1. bare (1$\bar{1}$02) surface of α-Al$_2$O$_3$, ordered monolayer of the thiol C12H26S (R-SH → RS* + H*, R = dodecyl, H* on a surface anion): rev-vdW-DF2 (remark: not checked against measurements; a small difference, which magnifies errors) incremental reaction energy per added molecule (2.74 → 4.11 nm⁻², negative if exothermic) -2.8 eV
2. unfunctionalized TiC(100), ordered monolayer of the amine C4H11N (R-NH2 → RNH2*, R = butyl): BEEF-vdW on rev-vdW-DF2 geometries (remark: not checked against measurements; a small difference, which magnifies errors) incremental reaction energy per added molecule (3.57 → 4.29 nm⁻², negative if exothermic) -0.6 eV, incremental reaction energy per added molecule (4.29 → 5.36 nm⁻², negative if exothermic) -0.6 eV
3. bare RuAl(110), ordered monolayer of the carboxylic acid C12H24O2 (R-COOH → RCOO* + ½ H2, R = undecyl): optB88-vdW on rev-vdW-DF2 geometries (remark: not checked against measurements; r2SCAN+rVV10's magnetism here may be an artefact; a small difference, which magnifies errors) incremental reaction energy per added molecule (3.19 → 3.99 nm⁻², negative if exothermic) -2.8 eV, incremental reaction energy per added molecule (3.99 → 5.32 nm⁻², negative if exothermic) -3.1 eV
4. bare rutile TiO2(110), ordered monolayer of the alcohol C4H10O (R-OH → RO* + H*, R = butyl, H* on a surface anion): optB88-vdW on rev-vdW-DF2 geometries (remark: not checked against measurements; sensitive to the slab's thickness; a small difference, which magnifies errors; at one density or more, not every molecule is bonded to the surface; at one density or more, protons moved, so the layer isn't quite the equation's product) incremental reaction energy per added molecule (3.49 → 5.23 nm⁻², negative if exothermic) -0.6 eV
5. adsorbate-free hexagonal-phase La$_2$O$_3$(0001), ordered monolayer of the sulfonic acid C6H6O3S (R-SO3H → RSO3* + H*, R = phenyl, H* on a surface anion): r2SCAN+rVV10 on rev-vdW-DF2 geometries (remark: not checked against measurements; a small difference, which magnifies errors; at one density or more, includes a rearrangement of the surface) incremental reaction energy per added molecule (2.99 → 3.74 nm⁻², negative if exothermic) -3.3 eV, incremental reaction energy per added molecule (3.74 → 4.99 nm⁻², negative if exothermic) -1.5 eV
6. bare rutile GeO2(110), ordered monolayer of the phosphonic acid C12H27O3P (R-PO(OH)2 → RPO3H* + H*, R = dodecyl, H* on a surface anion): optB88-vdW on rev-vdW-DF2 geometries (remark: not checked against measurements; sensitive to the slab's thickness; a small difference, which magnifies errors) incremental reaction energy per added molecule (2.80 → 3.74 nm⁻², negative if exothermic) -3.0 eV
7. hydroxylated rutile SnO2(110), with 4.7 terminal OH and 4.7 bridging OH per nm², ordered monolayer of the silanetriol C8H20O3Si (O-H* + R-Si(OH)3 → O-Si(OH)2R* + H2O, R = octyl): rev-vdW-DF2 (remark: not checked against measurements; sensitive to the slab's thickness; the silanes aren't cross-linked; a small difference, which magnifies errors) incremental reaction energy per added molecule (3.11 → 4.66 nm⁻², negative if exothermic) -0.4 eV
8. HfO$_2$(001) (monoclinic, clean surface), ordered monolayer of the sulfonic acid C6H6O3S (R-SO3H → RSO3* + H*, R = phenyl, H* on a surface anion): optB88-vdW on rev-vdW-DF2 geometries (remark: not checked against measurements; the surface may rebuild to a lower form; a small difference, which magnifies errors; at one density or more, includes a rearrangement of the surface) incremental reaction energy per added molecule (2.53 → 3.79 nm⁻², negative if exothermic) -2.9 eV
9. bare ZrN(100), ordered monolayer of the amine C8H19N (R-NH2 → RNH2*, R = octyl): rev-vdW-DF2 (remark: not checked against measurements; a small difference, which magnifies errors) incremental reaction energy per added molecule (3.18 → 3.82 nm⁻², negative if exothermic) -1.4 eV, incremental reaction energy per added molecule (3.82 → 4.77 nm⁻², negative if exothermic) -1.3 eV
10. bare RuO2(110), ordered monolayer of the carboxylic acid C13H26O2 (R-COOH → RCOO* + H*, R = dodecyl, H* on a surface anion): rev-vdW-DF2 (remark: not checked against measurements; r2SCAN+rVV10's magnetism here may be an artefact; a small difference, which magnifies errors; at one density or more, without spin, though the layer may be magnetic) incremental reaction energy per added molecule (2.55 → 3.40 nm⁻², negative if exothermic) -2.3 eV
11. unfunctionalized AlN(10$\bar{1}$0), ordered monolayer of the carboxylic acid C9H18O2 (R-COOH → RCOO* + H*, R = octyl, H* on a surface anion): rev-vdW-DF2 (remark: not checked against measurements; a small difference, which magnifies errors) incremental reaction energy per added molecule (2.59 → 3.24 nm⁻², negative if exothermic) -5.3 eV, incremental reaction energy per added molecule (3.24 → 4.32 nm⁻², negative if exothermic) -2.8 eV
12. bare Mo(110), ordered monolayer of the thiol C6HF5S (R-SH → RS* + ½ H2, R = pentafluorophenyl): BEEF-vdW on rev-vdW-DF2 geometries (remark: not checked against measurements; a small difference, which magnifies errors) incremental reaction energy per added molecule (3.58 → 4.09 nm⁻², negative if exothermic) -1.8 eV
13. bare Ta(110), ordered monolayer of the thiol C11H24OS (R-SH → RS* + ½ H2, R = 11-hydroxyundecyl): rev-vdW-DF2 (remark: not checked against measurements; a small difference, which magnifies errors) incremental reaction energy per added molecule (3.72 → 4.35 nm⁻², negative if exothermic) -3.1 eV, incremental reaction energy per added molecule (4.35 → 5.21 nm⁻², negative if exothermic) -3.3 eV
14. bare tetragonal SrTiO3(001), SrO-ended, ordered monolayer of the phosphonic acid C8H19O3P (R-PO(OH)2 → RPO3H* + H*, R = octyl, H* on a surface anion): BEEF-vdW on rev-vdW-DF2 geometries (remark: not checked against measurements; a small difference, which magnifies errors) incremental reaction energy per added molecule (3.30 → 4.95 nm⁻², negative if exothermic) -1.9 eV
15. bare (111)-oriented aluminum surface, ordered monolayer of the phosphonic acid C4H11O3P (R-PO(OH)2 → RPO3* + H2, R = butyl): BEEF-vdW on rev-vdW-DF2 geometries (remark: not checked against measurements; a thicker slab binds a little more weakly; a small difference, which magnifies errors) incremental reaction energy per added molecule (3.63 → 4.15 nm⁻², negative if exothermic) -2.8 eV
16. bare Ag(111), ordered monolayer of the phosphonic acid C2H7O3P (R-PO(OH)2 → RPO3H* + ½ H2, R = ethyl): rev-vdW-DF2 (remark: not checked against measurements; a small difference, which magnifies errors) incremental reaction energy per added molecule (3.47 → 3.97 nm⁻², negative if exothermic) -1.7 eV, incremental reaction energy per added molecule (3.97 → 4.63 nm⁻², negative if exothermic) -0.5 eV
17. bare (0001)-oriented rhenium surface, ordered monolayer of the carboxylic acid C7H6O2 (R-COOH → RCOO* + ½ H2, R = phenyl): r2SCAN+rVV10 on rev-vdW-DF2 geometries (remark: not checked against measurements; a small difference, which magnifies errors; at one density or more, a ring has leant over, and binds through its carbons) incremental reaction energy per added molecule (3.81 → 4.36 nm⁻², negative if exothermic) -1.0 eV, incremental reaction energy per added molecule (4.36 → 5.08 nm⁻², negative if exothermic) -1.9 eV
18. unfunctionalized MgO(100), ordered monolayer of C6H6O (R-OH → RO* + H*, R = phenyl, H* on a surface anion): r2SCAN+rVV10 on rev-vdW-DF2 geometries (remark: not checked against measurements; a small difference, which magnifies errors; at one density or more, protons moved, so the layer isn't quite the equation's product) incremental reaction energy per added molecule (3.25 → 3.79 nm⁻², negative if exothermic) -1.1 eV, incremental reaction energy per added molecule (3.79 → 4.55 nm⁻², negative if exothermic) -0.6 eV
19. bare GaN(10-10), ordered monolayer of the thiol C4H10S (R-SH → RS* + H*, R = butyl, H* on a surface anion): BEEF-vdW on rev-vdW-DF2 geometries (remark: not checked against measurements; a small difference, which magnifies errors) incremental reaction energy per added molecule (2.43 → 3.04 nm⁻², negative if exothermic) -2.5 eV, incremental reaction energy per added molecule (3.04 → 4.06 nm⁻², negative if exothermic) -2.7 eV
20. bare CoSi2(111), ending in a Si-Co-Si trilayer, ordered monolayer of the thiol C4H10S (R-SH → RS* + ½ H2, R = butyl): rev-vdW-DF2 (remark: not checked against measurements; a small difference, which magnifies errors) incremental reaction energy per added molecule (3.28 → 4.10 nm⁻², negative if exothermic) -1.1 eV, incremental reaction energy per added molecule (4.10 → 5.47 nm⁻², negative if exothermic) 0.0 eV
21. unpassivated (10$\bar{1}$0) face of wurtzite ZnO, ordered monolayer of the thiol C2H6S (R-SH → RS* + H*, R = ethyl, H* on a surface anion): r2SCAN+rVV10 on rev-vdW-DF2 geometries (remark: not checked against measurements; a small difference, which magnifies errors) incremental reaction energy per added molecule (2.98 → 3.98 nm⁻², negative if exothermic) -1.9 eV, incremental reaction energy per added molecule (3.98 → 4.47 nm⁻², negative if exothermic) -1.6 eV
22. bare (111)-oriented iridium surface, ordered monolayer of the carboxylic acid C13H10O2 (R-COOH → RCOO* + ½ H2, R = biphenyl-4-yl): BEEF-vdW on rev-vdW-DF2 geometries (remark: not checked against measurements; a thicker slab probably binds a little more strongly; a small difference, which magnifies errors) incremental reaction energy per added molecule (3.93 → 4.49 nm⁻², negative if exothermic) 0.3 eV, incremental reaction energy per added molecule (4.49 → 5.24 nm⁻², negative if exothermic) 1.5 eV
23. bare (0001)-oriented cobalt surface, ordered monolayer of the alcohol C18H38O (R-OH → RO* + ½ H2, R = octadecyl): optB88-vdW on rev-vdW-DF2 geometries (remark: not checked against measurements; a small difference, which magnifies errors) incremental reaction energy per added molecule (3.81 → 4.76 nm⁻², negative if exothermic) -2.9 eV, incremental reaction energy per added molecule (4.76 → 5.44 nm⁻², negative if exothermic) -1.8 eV
24. bare β-Ga2O3(010), ordered monolayer of the carboxylic acid C19H38O2 (R-COOH → RCOO* + H*, R = octadecyl, H* on a surface anion): r2SCAN+rVV10 on rev-vdW-DF2 geometries (remark: not checked against measurements; the uncoated surface has a lower, rebuilt form; a small difference, which magnifies errors) incremental reaction energy per added molecule (1.46 → 2.91 nm⁻², negative if exothermic) -3.7 eV, incremental reaction energy per added molecule (2.91 → 4.37 nm⁻², negative if exothermic) -3.6 eV
25. bare θ-TaN(0001), ending in Ta, ordered monolayer of the carboxylic acid C7H6O2 (R-COOH → RCOO* + ½ H2, R = phenyl): optB88-vdW on rev-vdW-DF2 geometries (remark: not checked against measurements; the uncoated surface has a lower, rebuilt form; a small difference, which magnifies errors; at one density or more, a carboxylate has bent over, and binds through its carbon too; at one density or more, a ring has leant over, and binds through its carbons) incremental reaction energy per added molecule (3.36 → 3.84 nm⁻², negative if exothermic) -3.8 eV
26. bare (110)-oriented copper surface, ordered monolayer of the phosphonic acid C6H7O3P (R-PO(OH)2 → RPO3H* + ½ H2, R = phenyl): BEEF-vdW on rev-vdW-DF2 geometries (remark: not checked against measurements; a thicker slab binds a little more weakly; a small difference, which magnifies errors; at one density or more, a proton has passed between the heads, so the equation gives their average form) incremental reaction energy per added molecule (3.72 → 4.46 nm⁻², negative if exothermic) -0.6 eV
27. bare Rh(111), ordered monolayer of the phosphonic acid C12H27O3P (R-PO(OH)2 → RPO3* + H2, R = dodecyl): BEEF-vdW on rev-vdW-DF2 geometries (remark: not checked against measurements; a small difference, which magnifies errors) incremental reaction energy per added molecule (3.22 → 4.02 nm⁻², negative if exothermic) -1.5 eV, incremental reaction energy per added molecule (4.02 → 4.60 nm⁻², negative if exothermic) 1.0 eV
28. unfunctionalized TiN(100), ordered monolayer of the amine C4H11N (R-NH2 → RNH2*, R = butyl): optB88-vdW on rev-vdW-DF2 geometries (remark: not checked against measurements; a small difference, which magnifies errors) incremental reaction energy per added molecule (3.20 → 3.74 nm⁻², negative if exothermic) -0.8 eV, incremental reaction energy per added molecule (3.74 → 4.48 nm⁻², negative if exothermic) -1.1 eV
29. ZrO$_2$($\bar{1}$11) (monoclinic, clean surface), ordered monolayer of the carboxylic acid C13H10O2 (R-COOH → RCOO* + H*, R = biphenyl-4-yl, H* on a surface anion): r2SCAN+rVV10 on rev-vdW-DF2 geometries (remark: not checked against measurements; a small difference, which magnifies errors) incremental reaction energy per added molecule (2.25 → 4.51 nm⁻², negative if exothermic) -2.4 eV
30. unfunctionalized NiAl(110), ordered monolayer of the carboxylic acid C12H24O2 (R-COOH → RCOO* + ½ H2, R = undecyl): rev-vdW-DF2 (remark: not checked against measurements; a small difference, which magnifies errors) incremental reaction energy per added molecule (3.46 → 4.33 nm⁻², negative if exothermic) -2.7 eV
31. 4H-SiC(0001) with one OH on every top-layer Si atom, ordered monolayer of the aminosilane C16H37NSi (O-H* + R-SiMe2(NMe2) → O-SiMe2R* + HNMe2, R = dodecyl): optB88-vdW on rev-vdW-DF2 geometries (remark: not checked against measurements; on the hexagonally stacked one of this polytype's two terraces; a small difference, which magnifies errors) incremental reaction energy per added molecule (2.04 → 2.44 nm⁻², negative if exothermic) -0.2 eV
32. bare (111)-oriented palladium surface, ordered monolayer of the carboxylic acid C11H5F17O2 (R-COOH → RCOO* + ½ H2, R = 1H,1H,2H,2H-perfluorodecyl): optB88-vdW on rev-vdW-DF2 geometries (remark: not checked against measurements; r2SCAN+rVV10's magnetism here may be an artefact; a small difference, which magnifies errors; at one density or more, without spin, though the layer may be magnetic) incremental reaction energy per added molecule (2.54 → 3.05 nm⁻², negative if exothermic) -1.9 eV